Calculated properties

Formula & Symmetry & Case & Theory & DOS within ~0.2 eV of E_F [states/eV per atom] \\
\hline
PdPt & P4/nmm, No. 129 & (1 0 0)-oriented surface, slab thickness = 5.5 Å & LDA & 2.000 \\